* orthorhombic AgAuSn₈ (No. 21), +2% biaxial strain in the (100) plane: BEEF-vdW (remark: doubtful: it relaxed to a cell whose proportions differ from the given one's by over 8%) density of states within about 0.2 eV of the Fermi level 0.483 states/eV per atom, energy relative to the unstrained cell 4.243 meV/atom, mean in-plane stress, positive in tension 1.236 GPa
* cubic RhCu₇ (No. 225): HSE06 (remark: without LO-TO splitting) highest zone-center phonon frequency 257 cm-1